When the (010) facet of AsCoCuGa (Pmn2<sub>1</sub>, orthorhombic) (5.8 Å film) is calculated with GGA-PBEsol (remark: doubtful: it includes the strain energy of another functional's geometry), the γ<sub>surf</sub> is 1.74 J m-2. When the (100) facet of Mg<sub>5</sub>O<sub>6</sub>Zn (C2/m, monoclinic) (13.6 Å film) is calculated with GGA-PBE, the γ<sub>surf</sub> is 2.06 J m-2. We ran revPBE on the (001) facet of orthorhombic nickel monogermanide (8.6 Å film) (remark: doubtful: it includes the strain energy of another functional's geometry) and found that its γ<sub>surf</sub> is 1.24 J m-2. We ran PW91 on the (11-20) facet of BInNP (P3m1, trigonal) (10.1 Å film) (remark: doubtful: it includes the strain energy of another functional's geometry) and found that its γ<sub>surf</sub> is 0.65 J m-2. We ran GGA-PBEsol on the (100) surface of SrPd2As2 (P4/nmm) (4.4 Å film) and found that its γ<sub>surf</sub> is 0.84 J m-2. We ran MACE-MPA-0 (machine-learned potential) on the (010) facet of Al<sub>2</sub>AsGa<sub>2</sub>P<sub>3</sub> (Cm, monoclinic) (7.8 Å film) and found that its γ<sub>surf</sub> is 0.66 J m-2. We ran r²SCAN on the (010) facet of marcasite-type osmium diphosphide (Pnnm, orthorhombic) (11.8 Å film) and found that its γ<sub>surf</sub> is 2.00 J m-2. We ran vdW-DF-cx on the (11-20) facet of copper indium oxide (R3m, rhombohedral) (3.5 Å film) and found that its γ<sub>surf</sub> is 0.91 J m-2. When the (100) facet of tetragonal hafnium(IV) oxide (3.6 Å film) is calculated with revPBE, the γ<sub>surf</sub> is 0.76 J m-2. When the (10-11) surface of CaZn2Sb2 (P-3m1) (3.5 Å film) is calculated with r²SCAN (remark: doubtful: it includes the strain energy of another functional's geometry), the γ<sub>surf</sub> is 0.44 J m-2. We ran r²SCAN on the (11-20) surface of Nb2MoCN2 (P-6m2) (7.4 Å film) (remark: doubtful: it includes the strain energy of another functional's geometry) and found that its γ<sub>surf</sub> is 2.80 J m-2. When the (11-20) facet of 2H-gallium(III) antimonide (10.8 Å film) is calculated with PBEsol+D3 (remark: doubtful: it includes the strain energy of another functional's geometry), the γ<sub>surf</sub> is 0.66 J m-2. When the (010) facet of IrPtSi<sub>2</sub> (P2<sub>1</sub>/m, monoclinic) (5.3 Å film) is calculated with SevenNet-l3i5 (machine-learned potential), the γ<sub>surf</sub> is 1.55 J m-2. We ran GGA-PBEsol on the (010) facet of CHf<sub>4</sub>N (Cmmm, orthorhombic) (7.5 Å film) and found that its γ<sub>surf</sub> is 2.36 J m-2. When the (001) facet of zirconium diarsenide (Pnma, orthorhombic) (18.0 Å film) is calculated with GGA-PBEsol, the γ<sub>surf</sub> is 1.49 J m-2. We ran rigid-ion Morse (force field) on the (0001) surface of ilmenite-type MgGeO3 (R-3) (9.3 Å film) and found that its γ<sub>surf</sub> is 1.23 J m-2.